First-principles data

Calculations on the reaction GeH4(g) + Cl* → H* + GeH3Cl(g) (exchange with a surface group; the two bonds swap partners) at a surface Si atom that is rebonded to a step on Cl-covered Si(001)-2×1 with rebonded SB steps (4.73 nm² cell) with transition-state theory on r2SCAN+rVV10 (remark: not checked against measurements) yield a log10 of the rate of crossing the barrier in s⁻¹ (from the gas at 1 Torr, per free site, 400 °C) of -8.1, a log10 of the rate of crossing the barrier in s⁻¹ (from the gas at 1 Torr, per free site, 600 °C) of -5.6, a log10 of the rate of crossing the barrier in s⁻¹ (from the gas at 1 Torr, per free site, 800 °C) of -3.9, a log10 of the rate of crossing the barrier in s⁻¹ (from the gas at 1 Torr, per free site, 1000 °C) of -2.7 and a log10 of the rate constant of crossing the barrier in s⁻¹ (from the adsorbed state, 400 °C) of -0.3.